First-principles data

According to vdW-DF3-opt2, monoclinic W3SeS4Te (space group Cm) (remark: doubtful: it includes the strain energy of another functional's geometry) has a W3S5Te–W3Se5Te mixing energy (Cm endmembers as reference) of -2.786 meV atom⁻¹.
According to LC-ωPBE, monoclinic W3Se3S2Te (space group Cm) (remark: doubtful: it includes the strain energy of another functional's geometry) has a W3S5Te–W3Se5Te mixing energy (Cm endmembers as reference) of 8.155 meV atom⁻¹.